DFT results

When AgBiS2 (Pnma) is calculated with r2SCAN+rVV10, the shear modulus is 9 GPa and the Young's modulus is 26 GPa. We ran r²SCAN on CaSi(BO3)2 (R-3) and found that its shear modulus is 84 GPa and its Young's modulus is 212 GPa. We ran r²SCAN on YAgSn2 (P4/mmm) and found that its shear modulus is 25 GPa and its Young's modulus is 68 GPa. When Zr2GeO6 (C2/c) is calculated with r²SCAN, the shear modulus is 68 GPa and the Young's modulus is 184 GPa. We ran r²SCAN on La2Ru (Pnma) and found that its shear modulus is 18 GPa and its Young's modulus is 47 GPa. We ran r2SCAN+U on orthorhombic chromium(III) molybdate (Pbcn) and found that its shear modulus is 34 GPa and its Young's modulus is 81 GPa. We ran r2SCAN+U on Mo5O12 (R-3c) and found that its shear modulus is 23 GPa and its Young's modulus is 61 GPa. We ran r²SCAN on Bi4MgO9 (P2/c) and found that its shear modulus is 37 GPa and its Young's modulus is 97 GPa. When Zr7C3S6 (P-31m) is calculated with r²SCAN, the shear modulus is 87 GPa and the Young's modulus is 210 GPa. We ran r²SCAN on Sr3Al2O5Te (P4/mmm) and found that its shear modulus is 68 GPa and its Young's modulus is 168 GPa. When TlIn3P4 (P-43m) is calculated with r²SCAN, the shear modulus is 33 GPa and the Young's modulus is 84 GPa. When Ti2BN (P63/mmc) is calculated with r²SCAN, the shear modulus is 166 GPa and the Young's modulus is 404 GPa.